Simulation summary

1. InGaZnO$_{4}$ in a low-density amorphous state at 5.53 g/cm³, Ga atom (bonded to 4 O; 3.97 Å from the defect) at an O vacancy holding one H (charge +1; as H on metal; the missing O was bonded to 3 In and 1 Ga; nearest metals Ga at 1.9 Å, In at 2.5 Å, In at 2.5 Å, In at 2.6 Å and Ga at 3.3 Å): r²SCAN (remark: not checked against measurements; a learned potential made the glass; without the cell's charged background, about 0.2 eV higher per unit of positive charge; with the core hole its sign may differ) initial-state Ga 1s core-level binding energy shift relative to the Ga average in the defect-free film 0.07 eV, initial-state Ga 1s core-level binding energy shift relative to the same atom in the defect-free structure -0.03 eV
2. amorphous Ga-Zn oxide (Ga:Zn = 1:1), Ga atom (bonded to 4 O; 3.64 Å from the defect) at an O vacancy holding one H (charge -1; as H on metal; the missing O was bonded to 2 Ga and 2 Zn; nearest metals Ga at 1.3 Å, Zn at 1.8 Å, Zn at 2.1 Å, Zn at 3.2 Å and Zn at 3.4 Å): r²SCAN (remark: not checked against measurements; a learned potential made the glass; metals trap two of the electrons, and in HSE06 such forms are almost never as stable as charge +1; without the cell's charged background, about 0.2 eV higher per unit of positive charge; with the core hole its sign may differ) initial-state Ga 1s core-level binding energy shift relative to the Ga average in the defect-free film -0.18 eV, initial-state Ga 1s core-level binding energy shift relative to the same atom in the defect-free structure -0.10 eV
3. amorphous phase of In-Ga-Zn-O with 1:3:2 cation stoichiometry, Ga atom (bonded to 4 O; 3.95 Å from the defect) at an O vacancy (charge 0; the missing O was bonded to 2 In and 1 Ga; nearest metals Ga at 1.6 Å, In at 1.7 Å, In at 2.2 Å, Zn at 2.7 Å and Ga at 2.7 Å): r²SCAN (remark: not checked against measurements; a learned potential made the glass; with the core hole its sign may differ) initial-state Ga 1s core-level binding energy shift relative to the Ga average in the defect-free film 0.02 eV, initial-state Ga 1s core-level binding energy shift relative to the same atom in the defect-free structure -0.09 eV
4. amorphous Ga$_{2}$O$_{3}$, Ga atom (with a share of the trapped electrons; neighbours O at 1.87, 1.89 and 1.96 Å; nearest metal Ga at 2.38 Å; 2.82 Å from the defect) at interstitial H (charge -1; as a hydroxyl; nearest metals Ga at 2.4 Å, Ga at 2.4 Å, Ga at 2.8 Å, Ga at 3.0 Å and Ga at 3.3 Å): r²SCAN (remark: not checked against measurements; a learned potential made the glass; metals trap two of the electrons, and in HSE06 such forms are almost never as stable as charge +1; includes a lasting rearrangement of the glass; without the cell's charged background, about 0.2 eV higher per unit of positive charge; with the core hole its sign may differ) initial-state Ga 1s core-level binding energy shift relative to the Ga average in the defect-free film 0.05 eV, initial-state Ga 1s core-level binding energy shift relative to the same atom in the defect-free structure -0.06 eV